First-principles data

transition-state theory on PBEsol with r2SCAN+rVV10's prefactor run on single Cu adatom on the Al(111) surface alloy with 25 at.% Sn in the outermost layer (remark: not checked against measurements; the adatom is metastable, as it's lower once it enters or rearranges the surface; the added element's arrangement is assumed; the prefactor is assumed, and may be tenfold off) finished: rate per path of exchange with a surface atom (25 °C) = 520000 s⁻¹, rate per path of exchange with a surface atom (100 °C) = 1.2e+07 s⁻¹, rate per path of exchange with a surface atom (250 °C) = 4.7e+08 s⁻¹, rate per path of exchange with a surface atom (400 °C) = 3.5e+09 s⁻¹
transition-state theory on RPBE with r2SCAN+rVV10's prefactor run on single adsorbed Cu atom on Cu(100) surface-alloyed with Sn to 25% of the top layer (remark: not checked against measurements; the adatom is partly embedded, or the surface buckles under it; the added element's arrangement is assumed; the prefactor is assumed, and may be tenfold off) finished: rate per path of exchange with a surface atom (25 °C) = 4e+07 s⁻¹, rate per path of exchange with a surface atom (100 °C) = 4.4e+08 s⁻¹, rate per path of exchange with a surface atom (250 °C) = 6.8e+09 s⁻¹, rate per path of exchange with a surface atom (400 °C) = 3.1e+10 s⁻¹